Calculations on BaHgSb2 [P4/nmm] with optB88-vdW yield an E_form of -0.53 eV/atom.
Calculations on InGeP [P3m1] with PET-OMat-S (machine-learned potential) yield a compression modulus of 56 GPa.